Simulation summary

Q: What does ωB97M-V//r2SCAN+rVV10 give for the reaction Sn(OCH3)2* + F* + Si(CH3)3(OCH3)(g) → Sn(OCH3)3* + SiF(CH3)3(g) at a top Sn atom (originally bonded to 6 F) on SnF4(001) (1.65 nm² cell) (remark: not checked against measurements)?
A: The reaction energy of the ligand's uptake is -0.37 eV.

Q: What does HSE06-D3(BJ)//r2SCAN+rVV10 give for the reaction Al(Me2amd)* + F* + H(Me2amd)(g) → Al(Me2amd)2* + HF(g) (Me2amd = N,N'-dimethylacetamidinate) at a top Al atom (originally bonded to 3 F and 3 O) on α-Al2O3(0001) slab with a fluorinated surface holding 10.2 F per nm² (rebuilt surface structure, A_cell = 1.37 nm²) (remark: not checked against measurements; the surface has many rebuilt forms, and lower ones may exist)?
A: The reaction energy of the ligand's uptake is -0.10 eV.

Task: estimate the HSE06-D3(BJ)//r2SCAN+rVV10 result for the reaction Zr* + F* + iPrOH(g) → Zr(OiPr)* + HF(g) at a top Zr atom (originally bonded to 6 F) on β-ZrF4(100) (1.54 nm² cell) (remark: not checked against measurements).
Answer: reaction energy of the ligand's uptake -0.26 eV

Task: estimate the HSE06-D3(BJ)//r2SCAN+rVV10 result for the reaction Zr* + F* + HCl(g) → ZrCl* + HF(g) at a top Zr atom (originally bonded to 6 F; already out on the surface, 6.4 Å from its lattice site) on fluorinated (-111) facet of m-ZrO2 carrying 18.0 F per square nanometre (rebuilt surface structure, A_cell = 1.33 nm²) (remark: not checked against measurements; the surface has many rebuilt forms, and lower ones may exist; the surface is metastable, as it has a lower form).
Answer: reaction energy of the ligand's uptake 0.15 eV